compound; functional; remark; result
orthorhombic Bi₂S₃ (100)/rhombohedral SmSI (0001); r2SCAN+rVV10 with HSE06 band edges; 4f levels left out; "VBO (Bi₂S₃ relative to SmSI) 0.612 eV; CBO (Bi₂S₃ relative to SmSI) -0.938 eV"
trigonal ZrS₂ (0001)/cubic SrO (100); r2SCAN+rVV10 with HSE06 band edges; -; "VBO (ZrS₂ relative to SrO) -0.272 eV; CBO (ZrS₂ relative to SrO) -3.38 eV"
cubic MgS (100)/rock-salt MgO (100); r2SCAN+rVV10 with HSE06 band edges; -; "VBO (MgS relative to MgO) 1.02 eV; CBO (MgS relative to MgO) -1.84 eV"
rhombohedral Bi₂Te₃ (0001)/rhombohedral Sb₂Te₃ (0001); r2SCAN+rVV10 with HSE06 band edges; -; "VBO (Bi₂Te₃ relative to Sb₂Te₃) -0.503 eV; CBO (Bi₂Te₃ relative to Sb₂Te₃) -0.453 eV"
hexagonal CdSe (112̄0)/cubic In₂O₃ (100); r2SCAN+rVV10 with HSE06 band edges; -; "VBO (CdSe relative to In₂O₃) 2.13 eV; CBO (CdSe relative to In₂O₃) 0.988 eV"
cubic SnTe (100)/hexagonal BN (0001), fit 2; r2SCAN+rVV10 with HSE06 band edges; -; "VBO (SnTe relative to BN) 2.83 eV; CBO (SnTe relative to BN) -2.44 eV"
zinc-blende ZnTe (110)/tetragonal BaO₂ (110), fit 2; r2SCAN+rVV10 with HSE06 band edges; -; "VBO (ZnTe relative to BaO₂) -0.406 eV; CBO (ZnTe relative to BaO₂) -2.23 eV"
cubic Rb₂PtCl₆ (111)/hexagonal MoSe₂ (0001); r2SCAN+rVV10 with HSE06 band edges; -; "VBO (Rb₂PtCl₆ relative to MoSe₂) -2.03 eV; CBO (Rb₂PtCl₆ relative to MoSe₂) -0.419 eV"